First-principles data

r²SCAN run on LaSc2Zn (P4/mmm) finished: C_abs/V of a small sphere in water (400–700 nm) = 16 μm²/μm³, C_abs/V of a small sphere in water (700–1350 nm) = 4.9 μm²/μm³
r2SCAN+U run on orthorhombic ferric niobate (Pna21) finished: principal component of the electric field gradient at the iron site = 3.79 ×10²¹ V/m², Fe-site field-gradient asymmetry parameter = 0.39, principal component of the electric field gradient at the niobium site = 8.74 ×10²¹ V/m², Nb-site field-gradient asymmetry parameter = 0.73, size of the Nb NMR quadrupolar coupling C_Q = 67.6 MHz, maximum niobium nuclear quadrupole resonance (NQR) frequency = 10.8 MHz
r²SCAN run on monoclinic Ba5Ge2N6 (C2/c) finished: second-order elastic constant C46 = -8.3 GPa
r²SCAN run on ScHf5Rh6 (Cmmm) finished: N(E_F) = 0.84 per eV per atom